NaCl-type lithium iodide / PBE / E_form: -1.20 eV/atom; vs measured: formation enthalpy -270.3 kJ/mol (cubic, 298 K)
hexagonal BiNa3Sb2Sn3 (P63mc, #186) / r2SCAN / E_form: -0.29 eV/atom
LiInSe2 (R-3m) / r2SCANh / E_form: -1.02 eV/atom
trigonal F2OPb2 (P-3m1, #164) / r2SCAN / E_form: -1.87 eV/atom
tetragonal Co4Y (I4/mmm, #139) / r2SCAN / E_form: -0.05 eV/atom
cubic Al12Mg16Ti (I-43m, #217) / r2SCAN / E_form: -0.03 eV/atom
tetragonal Co2Li2O12S3 (I-4, #82) / r2SCAN+U / E_form: -1.72 eV/atom
tetragonal H5RhSr2 (I4mm, #107) / r2SCAN / E_form: -0.67 eV/atom
monoclinic Mo2O7Sr (P2/c, #13) / r2SCAN / E_form: -2.43 eV/atom
Ra2MgMoO6 (Fm-3m) / r2SCAN / E_form: -2.79 eV/atom
tetragonal AsNiRu (P4/nmm, #129) / PBE / E_form: -0.11 eV/atom
Ca2FeO4 (I4/mmm) / r2SCAN / E_form: -2.55 eV/atom